{"compound": "tetragonal WGe2", "space_group": "I4/mmm, #139", "system": "Al-for-Ge substitution, 1 in 18", "method": "MACE-MPA-0 (machine-learned potential)", "ΔE_sub [eV]": -0.6}
{"compound": "cubic ordered ZnTe0.25Se0.75", "space_group": "P-43m, #215", "system": "neutral missing Te atom, 32-atom cell", "method": "GGA-PBE", "computed largest eigenvalue gap in the neighborhood of the Fermi level [eV]": 1.277, "computed highest occupied to lowest unoccupied eigenvalue gap [eV]": 1.277}